First-principles data

## NaCl-type sodium iodide
r²SCAN+rVV10 results
energy above hull: 0.0 meV/atom
cohesive energy: 2.77 eV/atom
density: 3.80 g/cm³
formation energy with spin-orbit coupling: -1.458 eV/atom
measured: cohesive energy 2.5 eV per atom (NaCl structure), density 3.67 g/cm³ (nominal density), formation enthalpy -287.8 kJ/mol (298 K)